Simulation summary

According to PBEsol, SrAgSn in P6₃/mmc (keeping the BaAgSn lattice) has a phonon resistivity ρ_ph perpendicular to c at T = 300 K of 53.90 μΩ cm, an electron-phonon interaction constant lambda of 0.940 and an electron MFP at 300 K of 3.699 nm.